## ordered W₀.₅Mo₀.₅ in Cmmm, under an applied pressure of 6 GPa
LAK results
remark: doubtful: it includes the strain energy of another functional's geometry
enthalpy difference with respect to the CuPt-type structure: -455.7 meV/atom